Formula & System & Theory & Remark & ¹⁷O quadrupolar coupling constant C_Q [MHz] & EFG tensor asymmetry \\
\hline
InGaZnO$_4$ (amorphous) & O atom (bonded to 2 In and 1 Ga; 3.19 Å from the defect) at an O vacancy holding one H (charge -1; as H on metal; the missing O was bonded to 1 In, 2 Ga and 1 Zn; nearest metals Ga at 1.8 Å, Ga at 2.1 Å, In at 2.3 Å, Zn at 2.4 Å and In at 3.7 Å) & r2SCAN & such values missed their lab check; a learned potential made the glass; metals trap two of the electrons, and in HSE06 such forms are almost never as stable as charge +1 & 4.52 & 0.83 \\